Calculated properties

MgTa2B6 (#191); r2SCAN; magnetic moment: 0.00 μB per atom
double perovskite Ba2ScTaO6; r2SCAN; magnetic moment: 0.00 μB per atom
Tl2WO6 (#150); HSE06; magnetic moment: 0.00 μB per atom
Sc4TiTaC5 (#5); r2SCAN (remark: the magnetic order is undecided); magnetic moment: 0.09 μB per atom
HoPaO4 (#141); HSE06 (remark: 4f moments left out); magnetic moment: 0.00 μB per atom
Co3O4 (#12); r²SCAN+U+rVV10; magnetic moment: 0.00 μB per atom
Ag2Hg2SiSe3S2 (Cc); r2SCAN; magnetic moment: 0.00 μB per atom
CaNb2Ir2 (#139); r2SCAN; magnetic moment: 0.00 μB per atom
Ga6AlTcSi8O28 (#1); r2SCAN (remark: the magnetic order is undecided); magnetic moment: 0.09 μB per atom
Fe2GaAlB2 (#25); r2SCAN (remark: the magnetic order is undecided); magnetic moment: 0.44 μB per atom
4H-NbSe2 (#187); r²SCAN+rVV10 (remark: the magnetic order is undecided); magnetic moment: 0.29 μB per atom
Zr2Sn (#194); PBEsol; magnetic moment: 0.00 μB per atom
La2Mo3O12 (#113); r2SCAN; magnetic moment: 0.00 μB per atom
NdNi4In (F-43m); r2SCAN (remark: 4f moments left out); magnetic moment: 0.00 μB per atom
Ba16Cu7Hf2Te7O48 (P4/mmm); r²SCAN+U; magnetic moment: 0.00 μB per atom
Mg2SnSiP4 (I-4); HSE06; magnetic moment: 0.00 μB per atom